Simulation summary

1. PdRhLaP$_{2}$ in P4/nmm, #129, (100) face, 6.3 Å film: rVV10 vacuum work function 4.1 eV
2. AlFeMnW in F$\bar{4}$3m, #216, (110) face, 8.2 Å film: SOGGA (remark: doubtful: it includes the strain energy of another functional's geometry) surface energy per unit area 3.2 J/m2
3. SnGa$_{2}$Cr$_{12}$ in I4/m, #87: r2SCAN meta-GGA mean density of states in a window of roughly ±0.4 eV centred on E$_{F}$ 0.612 states/eV per atom, mixing energy relative to Cr$_{4}$Sn and Cr$_{4}$Ga in the I4/m structure 0.975 meV/atom
4. ordered Co$_{2}$Si$_{0.75}$Ge$_{0.25}$ in Pm, #6: DFT (PBEsol) formation energy from the elements -0.4 eV per atom